4H-SiC, sulfur substituting for carbon paired with vanadium substituting for silicon, 4H polytype, charge state +3, C_3v symmetry / RPBE at r2SCAN's lattice / average S–Si bond length over 3 bonds to the defect S 2.198 Å